Computed values

At the HSE06 on r²SCAN+rVV10 geometries level, lithium and scandium co-doped ZnO, hexagonal BN-like polymorph with planarity enforced, 4.17% and 4.17% of cation sites respectively (fully relaxed, single Zn44Li2Sc2O48 SQS) (remark: not checked against measurements) shows an energy relative to the wurtzite phase of 101.8 meV per formula unit.
At the DFT-PBEsol level, rocksalt-structured AlN with 4.17% of its cation sites taken by Be and 4.17% by Ti (fully relaxed, single Al44Be2Ti2N48 SQS) (remark: the same calculation in r2SCAN+rVV10 missed its lab check) shows an energy relative to the wurtzite phase of 197.8 meV per formula unit.
According to HSE06 on r²SCAN+rVV10 geometries, a rocksalt (RS) Al0.67Sc0.33N supercell with substitutional doping of 4.17 Hf per 100 cations and 4.17 C per 100 anions (fully relaxed, single Al30Sc16Hf2C2N46 SQS) (remark: the same calculation in r2SCAN+rVV10 missed its lab check) has an energy relative to the wurtzite phase of 109.2 meV per formula unit.
At the DFT-PBEsol level, Be/Ge co-doped zinc-blende AlN (16.7% Be and 16.7% Ge, as fractions of cation sites) (fully relaxed, single Al32Be8Ge8N48 SQS) (remark: not checked against measurements) shows an energy relative to the wurtzite phase of 7.9 meV per formula unit.
According to r²SCAN+rVV10, Zn0.67Mg0.33O in the NaCl (B1) structure with 4.17% scandium on the metal sites and compensating metal vacancies on 2.08% of them (fully relaxed, single Zn29Mg16Sc2O48 SQS) (remark: this method missed its lab check) has an energy relative to the wurtzite phase of -29.4 meV per formula unit.
According to r²SCAN+rVV10, Zn0.67Mg0.33O in the NaCl (B1) structure with 12.5% scandium on the metal sites and compensating metal vacancies on 6.25% of them (fully relaxed, single Zn23Mg16Sc6O48 SQS) (remark: this method missed its lab check) has an energy relative to the wurtzite phase of -141.0 meV per formula unit.
At the DFT (LDA) level, zb-ZnO with 4.17% Se on the anion sublattice (Zn48O46Se2 supercell, zero stress) (remark: not checked against measurements) shows an energy relative to the wurtzite phase of 13.9 meV per formula unit.
At the r²SCAN+rVV10 level, Sr/Sn co-doped zinc-blende AlN (25% Sr and 25% Sn, as fractions of cation sites) (fully relaxed, single Al24Sr12Sn12N48 SQS) (remark: not checked against measurements) shows an energy relative to the wurtzite phase of 95.5 meV per formula unit.
At the DFT-PBEsol level, layered hexagonal (held flat) AlN with Mg on 12.5% of the cation sites and compensating vacancies on 4.17% of the N sites (stress-free, one quasi-random Al42Mg6N46 cell) (remark: not checked against measurements) shows an energy relative to the wurtzite phase of 107.3 meV per formula unit.
At the DFT-r2SCAN level, rock salt Zn0.67Mg0.33O with Se on 2.08% of the anion sites (stress-free, one quasi-random Zn32Mg16O47Se cell) (remark: the same calculation in r2SCAN+rVV10 missed its lab check) shows an energy relative to the wurtzite phase of 102.0 meV per formula unit.
According to DFT (LDA), rocksalt-structured GaN with 12.5% of its cation sites taken by Ca and 12.5% by Sn (fully relaxed, single Ga36Ca6Sn6N48 SQS) (remark: the same calculation in r2SCAN+rVV10 missed its lab check) has an energy relative to the wurtzite phase of 536.1 meV per formula unit.
According to r²SCAN+rVV10, rock salt GaN with Li on 2.08% of the cation sites and Si on 4.17% of the cation sites (stress-free, one quasi-random Ga45Si2LiN48 cell) (remark: this method missed its lab check) has an energy relative to the wurtzite phase of 851.7 meV per formula unit.
According to r²SCAN+rVV10, rock salt Zn0.67Mg0.33O with S on 2.08% of the anion sites (fully relaxed, single Zn32Mg16O47S SQS) (remark: this method missed its lab check) has an energy relative to the wurtzite phase of 41.4 meV per formula unit.
According to HSE06 on r²SCAN+rVV10 geometries, Sr/Zr co-doped zinc-blende AlN (8.33% Sr and 8.33% Zr, as fractions of cation sites) (fully relaxed, single Al40Sr4Zr4N48 SQS) (remark: not checked against measurements) has an energy relative to the wurtzite phase of 56.0 meV per formula unit.
At the DFT-PBEsol level, magnesium and molybdenum co-doped GaN, hexagonal BN-like polymorph with planarity enforced, 6.25% and 2.08% of cation sites respectively (fully relaxed, single Ga44Mg3MoN48 SQS) (remark: not checked against measurements) shows an energy relative to the wurtzite phase of 391.2 meV per formula unit.
At the r²SCAN+rVV10 level, rock salt AlN with Sr on 4.17% of the cation sites and Ge on 4.17% of the cation sites (stress-free, one quasi-random Al44Sr2Ge2N48 cell) (remark: this method missed its lab check) shows an energy relative to the wurtzite phase of 420.8 meV per formula unit.
At the HSE06 on r²SCAN+rVV10 geometries level, zinc blende Al0.67Sc0.33N with Ca on 8.33% of the cation sites and Si on 8.33% of the cation sites (stress-free, one quasi-random Al24Sc16Si4Ca4N48 cell) (remark: not checked against measurements) shows an energy relative to the wurtzite phase of 91.3 meV per formula unit.
According to DFT (LDA), Sr/Ge co-doped zinc-blende GaN (8.33% Sr and 8.33% Ge, as fractions of cation sites) (fully relaxed, single Ga40Sr4Ge4N48 SQS) (remark: not checked against measurements) has an energy relative to the wurtzite phase of 1.4 meV per formula unit.
At the DFT (LDA) level, zinc-blende-type ZnO alloyed with Mn at a cation fraction of 8.33% (fully relaxed, single Zn44Mn4O48 SQS) (remark: not checked against measurements; a structure has almost no gap, so the k-mesh may be too coarse) shows an energy relative to the wurtzite phase of 9.4 meV per formula unit.
According to DFT (LDA), strontium and silicon co-doped AlN, hexagonal BN-like polymorph with planarity enforced, 4.17% and 4.17% of cation sites respectively (fully relaxed, single Al44Sr2Si2N48 SQS) (remark: not checked against measurements) has an energy relative to the wurtzite phase of 240.9 meV per formula unit.
At the DFT-r2SCAN level, zb-AlN with 8.33% As on the anion sublattice (Al48N44As4 supercell, zero stress) (remark: not checked against measurements) shows an energy relative to the wurtzite phase of 44.8 meV per formula unit.
According to DFT-PBEsol, layered hexagonal (held flat) Al0.75Sc0.25N with Ca on 4.17% of the cation sites and O on 4.17% of the anion sites (stress-free, one quasi-random Al34Sc12Ca2N46O2 cell) (remark: not checked against measurements) has an energy relative to the wurtzite phase of 86.9 meV per formula unit.
At the r²SCAN+rVV10 level, rock salt GaN with Li on 12.5% of the cation sites and P on 12.5% of the cation sites (stress-free, one quasi-random Ga36Li6P6N48 cell) (remark: this method missed its lab check) shows an energy relative to the wurtzite phase of 599.0 meV per formula unit.
At the DFT-PBEsol level, cation-anion co-doped bulk AlN in the graphite-like hexagonal phase (sheets held planar, Zn replacing 4.17% of cations and O replacing 4.17% of anions) (fully relaxed, single Al46Zn2N46O2 SQS) (remark: not checked against measurements) shows an energy relative to the wurtzite phase of 189.2 meV per formula unit.
According to DFT-r2SCAN, lithium and niobium co-doped GaN, hexagonal BN-like polymorph with planarity enforced, 16.7% and 16.7% of cation sites respectively (fully relaxed, single Ga32Li8Nb8N48 SQS) (remark: not checked against measurements; a structure has almost no gap, so the k-mesh may be too coarse) has an energy relative to the wurtzite phase of 174.7 meV per formula unit.
At the r²SCAN+rVV10 level, Na/Y co-doped zinc-blende ZnO (8.33% Na and 8.33% Y, as fractions of cation sites) (fully relaxed, single Zn40Na4Y4O48 SQS) (remark: not checked against measurements) shows an energy relative to the wurtzite phase of 19.7 meV per formula unit.
At the DFT-PBEsol level, layered hexagonal (held flat) Al0.67Sc0.33N with Zn on 2.08% of the cation sites and Ti on 2.08% of the cation sites (stress-free, one quasi-random Al30Sc16TiZnN48 cell) (remark: not checked against measurements) shows an energy relative to the wurtzite phase of 30.8 meV per formula unit.
According to DFT-PBEsol, zinc blende AlN with Mg on 25% of the cation sites and Hf on 25% of the cation sites (stress-free, one quasi-random Al24Mg12Hf12N48 cell) (remark: not checked against measurements) has an energy relative to the wurtzite phase of 161.9 meV per formula unit.
According to DFT-r2SCAN, calcium and germanium co-doped GaN, hexagonal BN-like polymorph with planarity enforced, 12.5% and 12.5% of cation sites respectively (fully relaxed, single Ga36Ca6Ge6N48 SQS) (remark: not checked against measurements) has an energy relative to the wurtzite phase of 408.2 meV per formula unit.
At the r²SCAN+rVV10 level, Mg/Si co-doped zinc-blende Al0.75Sc0.25N (8.33% Mg and 8.33% Si, as fractions of cation sites) (fully relaxed, single Al28Sc12Si4Mg4N48 SQS) (remark: not checked against measurements) shows an energy relative to the wurtzite phase of 112.7 meV per formula unit.
According to DFT-PBEsol, rock salt ZnO with Na on 4.17% of the cation sites and compensating vacancies on 2.08% of the O sites (stress-free, one quasi-random Zn46Na2O47 cell) (remark: the same calculation in r2SCAN+rVV10 missed its lab check) has an energy relative to the wurtzite phase of 179.1 meV per formula unit.
At the DFT (LDA) level, Sb-substituted GaN in the layered hexagonal phase, kept flat, with Sb at 16.7% cation-site occupancy (fully relaxed, single Ga40Sb8N48 SQS) (remark: not checked against measurements) shows an energy relative to the wurtzite phase of 389.2 meV per formula unit.